First-principles data

one-shot HSE06 on r2SCAN+rVV10 orbitals and geometries predicts that a polar o-phase (Pca21) HfO2 (111) film with 6 layers of metal ions and vacuum on both sides (polar axis along c, 1×2 cell of 90 Å² with 2 Al on Hf sites in the middle layers, 1 O vacancy, and 2 each of OH⁻ added on the positive face and H⁺ on the negative face) (remark: not checked against measurements) has a solution energy E_sol with respect to α-alumina and monoclinic HfO2 of 1.571 eV per Al.

PBEsol on r2SCAN+rVV10 geometries predicts that a free-standing ZrO2 slab (parent phase: monoclinic P21/c, orientation: (-111), cation layers: 6) (2 H2O adsorbed per face, 2 Al for Zr and 1 O vacancy per 44 Å² cell, dopants in the outermost cation layer) (remark: not checked against measurements; includes a lasting rearrangement of the host) has a solution energy E_sol with respect to α-alumina and monoclinic ZrO2 of 0.444 eV per Al.